Computed values

## Lu$_2$MoO$_5$ (space group P4$_2$/m)
DFT-r2SCAN results
ρ: 8.59 g cm⁻³
energy relative to competing phases: 54 meV/atom
cohesive energy E$_c$: 6.74 eV atom⁻¹

## AcFeO$_3$ (space group Imma)
DFT-r2SCAN results
ρ: 8.71 g cm⁻³
energy relative to competing phases: -108 meV/atom
cohesive energy E$_c$: 6.14 eV atom⁻¹

## NbVO5 (space group Cc)
DFT-r2SCAN results
ρ: 4.72 g cm⁻³
energy relative to competing phases: 63 meV/atom
cohesive energy E$_c$: 6.27 eV atom⁻¹

## PtSnO$_4$ (space group Pmma), spin polarisation off
r²SCAN+rVV10 results
ρ: 9.17 g cm⁻³
cohesive energy E$_c$: 4.78 eV atom⁻¹
density of states at the Fermi energy: 0.125 per eV per atom

## K4TiO4 (space group P-421c)
DFT-r2SCAN results
ρ: 2.71 g cm⁻³
cohesive energy E$_c$: 4.40 eV atom⁻¹

## NiHf2O5 (space group Cc)
r²SCAN+U results
ρ: 8.82 g cm⁻³

## Cr$_2$NbO$_6$ (space group P-42$_1$m)
r²SCAN+U results
ρ: 5.19 g cm⁻³
density of states at the Fermi energy: 0.072 per eV per atom

## CuTiS$_2$ (space group P6$_3$/mmc)
r²SCAN+rVV10 results
ρ: 4.77 g cm⁻³
energy relative to competing phases: 227 meV/atom
cohesive energy E$_c$: 4.78 eV atom⁻¹
density of states at the Fermi energy: 0.07 per eV per atom

## PdHf2O5 (space group P-1)
DFT-r2SCAN results
ρ: 9.59 g cm⁻³
energy relative to competing phases: 53 meV/atom
cohesive energy E$_c$: 6.82 eV atom⁻¹
density of states at the Fermi energy: 0.04 per eV per atom

## CoAl$_2$Se$_4$ (space group P-42m)
r²SCAN+rVV10 results
ρ: 4.15 g cm⁻³
energy relative to competing phases: 110 meV/atom
cohesive energy E$_c$: 4.01 eV atom⁻¹

## SrMn7O8 (space group P21)
r²SCAN+U results
ρ: 4.49 g cm⁻³

## Sr$_2$IrSiSe$_6$ (space group P2$_1$)
DFT-r2SCAN results
ρ: 5.46 g cm⁻³
cohesive energy E$_c$: 4.15 eV atom⁻¹

## ZrTa$_5$C$_2$ (space group P-6m2)
DFT-r2SCAN results
ρ: 13.56 g cm⁻³
energy relative to competing phases: 173 meV/atom
cohesive energy E$_c$: 7.95 eV atom⁻¹
density of states at the Fermi energy: 0.87 per eV per atom

## Y2Zn2Se5 (space group I4/mmm)
r²SCAN+rVV10 results
ρ: 4.98 g cm⁻³
energy relative to competing phases: 264 meV/atom
cohesive energy E$_c$: 4.16 eV atom⁻¹

## LiCuO2 (space group R-3m)
r²SCAN+U results
ρ: 4.97 g cm⁻³
energy relative to competing phases: 9 meV/atom

## Ni$_3$Mo$_2$N$_4$ (space group R-3m)
DFT-r2SCAN results
ρ: 8.12 g cm⁻³
energy relative to competing phases: 119 meV/atom
cohesive energy E$_c$: 5.10 eV atom⁻¹
density of states at the Fermi energy: 0.13 per eV per atom